Simulation summary

PET-OMat-S (machine-learned potential) gives Ag substituting for Ni in CaNiZnP2 (I-4m2) (1 in 5) an energy of substitution of 0.99 eV.